Calculated properties

At the DFT-PBEsol level, a (100) slab of ThPt2 in I4/mmm (4.1 Å film) shows a surface energy of 1.67 J/m2.

According to hybrid DFT (HSE06), the (010) surface of Sc2VC2 in C2/c (4.8 Å film) (remark: doubtful: it includes the strain energy of another functional's geometry) has a surface energy of 2.18 J/m2.